{"compound": "La₃Ba(110)", "space_group": "P4/mmm", "system": "13.1 Å film", "method": "HSE06", "DOS near E_F (about ±0.2 eV) [states/eV per atom]": 1.451}